{"compound": "Pb2BiNbO6", "space_group": "Amm2", "method": "GGA-PBEsol", "formation energy [eV/atom]": -1.66}
{"compound": "double perovskite Ba2ScNbO6", "method": "revPBE", "remark": "doubtful: it includes the strain energy of another functional's geometry", "formation energy [eV/atom]": -2.94}
{"compound": "LaGeGa", "space_group": "I-4m2", "method": "MACE-MPA-0 (machine-learned potential)", "formation energy [eV/atom]": -0.76}
{"compound": "In5GaSb3As3", "space_group": "Cm", "method": "rSCAN", "remark": "doubtful: it includes the strain energy of another functional's geometry", "formation energy [eV/atom]": -0.28}